Calculated properties

CGe5Si4Sn2 in P3m1; revPBE (remark: doubtful: it includes the strain energy of another functional's geometry); ΔEf 0.3 eV per atom
VNiP in Pnma; PBE; ΔEf -0.8 eV per atom
O2PbRuS in P4/mmm; PBEsol; ΔEf -0.7 eV per atom
NbSe8Ta3, two-dimensional (2D) nanosheet; PBEsol (remark: doubtful: it includes the strain energy of another functional's geometry); ΔEf -0.8 eV per atom
AgHf2Sb3 in P-4m2; PET-OMat-S (machine-learned potential); ΔEf -0.3 eV per atom
InLiSe in C2/m; PBE+D3 (remark: doubtful: it includes the strain energy of another functional's geometry); ΔEf -0.6 eV per atom
GeSi7 in Cm, started as P1; PBE (remark: doubtful: it includes the strain energy of another functional's geometry); ΔEf 0.0 eV per atom
CdMg2S4Zn in Pm; PBEsol (remark: doubtful: it includes the strain energy of another functional's geometry); ΔEf -1.1 eV per atom